DFT results

We ran transition-state theory on ωB97M-V//r2SCAN+rVV10 on the reaction [C4H9O3P]H* + MoO2Cl2 → [C4H9O3P]MoO2Cl* + HCl at a full inhibitor layer of butylphosphonic acid (bound by BuPO3H2 + OH* → PC4H10O3* + H2O; 3.4 per nm²), less one molecule per cell, on amorphous SiO2 with 4.1 OH per nm² (1.45 nm² cell, gas at 10 Pa) (remark: not checked against measurements; a chelated product may be lower; one patch of a glass that a learned potential made; the slab has a lower form; with estimated vibrations) and found that its E$_{A}$ (Arrhenius) for volatile product desorption at 400 °C is 0.29 eV and its decadic logarithm of the rate constant for release of the gaseous product from the surface in s⁻¹ at 400 °C is 12.9.